formula & space group & case & method & remark & defect formation energy at mid-gap [eV] \\
\hline
BaSr4Au2O8 & #139 & La replacing Ba, Δμ at the growth limit of lowest defect ΔHf & r²SCAN with HSE06 band edges & further charges may be stable & 0.72 \\
Ag2HfF6 & #189 & Nb replacing Hf, Δμ at the growth limit of lowest defect ΔHf & r²SCAN with HSE06 band edges & further charges may be stable & 1.25 \\